Calculated properties

SnO$_{2}$ (P3$_{1}$21), (0001) slab, 10.4-Å-thick slab | r²SCAN | ionization energy 7.65 eV [experimental value: SnO2 (P42/mnm): ionisation energy = 8.6 eV]
YScN$_{2}$ (P4/mmm) | HSE06 | calculated energy gap 0.98 eV
4H-PbI$_{2}$, 2D sheet, 1-layer slab | LDA | harmonic mean of the directional hole effective masses 1.191 m_e
YAuCu4 (F-43m), neutral Au-on-Cu antisite, 24-atom cell | PBE | mean radial shift ⟨Δr⟩ of the defect's first neighbours (negative if inward) 0.067 Å | largest atomic shift in the host crystal 0.087 Å
In3GaS4 (P3m1), Sn substituting for In (site 1 of 3), 1 in 12 | PBE+D3(BJ) | substitution energy E$_{sub}$ 1.22 eV
sulvanite-type Cu$_{3}$TaS$_{4}$ (P$\bar{4}$3m), S-site Sb (SbS), 1 out of 16 | PBEsol (remark: doubtful) | net spin magnetisation per cell 0.489 μ_B | maximum local spin moment 0.050 μ_B
Ru$_{2}$AlGe (P4/mmm) | PET-OMAD-S (machine-learned potential) | mean atomic volume 13.2 Å³/atom
Fe$_{3}$NiSi$_{2}$ (Amm2) | PBEsol | density of electronic states g(E) within roughly 0.4 eV on either side of the Fermi level 0.815 states/eV per atom | spin polarisation near the Fermi level -26.70 % | maximum local spin moment 1.796 μ_B | energy relative to the composition-weighted average of Fe$_{2}$Si and Ni$_{2}$Si in their I4/mmm forms 45.00 meV/atom